Computed values

Crystal  Symmetry  System  Theory  Remark  Density of electronic states g(E) within roughly 0.4 eV on either side of the Fermi level [states/eV per atom]
Hf$_2$SiAs$_3$  P$\bar{4}$m2  Pb dopant on an As site (Pb$_{\mathrm{As}}$) (8-fold site), 1 in 12  revTPSS  -  0.304
Pt  Fm-3m  neutral H interstitial, 27-atom cell  DFT-PBEsol  -  1.358
CSi$_3$  P3m1  -  GFN1-xTB (tight binding)  -  0.100
MoTaS$_3$Se  P3m1  P dopant on a S site (P$_{\mathrm{S}}$) (site 1 of 3), 1 in 12  rev-vdW-DF2  -  0.383
NbMoTe$_4$  P$\bar{6}$m2  -  DFT-PBEsol  -  0.463
Ga$_2$InBaNaP$_4$  P$\bar{4}$2m  -  DFT-PBEsol  doubtful  0.134
TaSiC$_2$  P6$_3$mc  N dopant on a C site (N$_{\mathrm{C}}$) (next to 3 Si and 1 Ta), 1 in 16  RPBE  -  0.391
Nb$_2$Hf$_3$CN$_4$  R$\bar{3}$m  -  DFT (r2SCAN)  -  0.330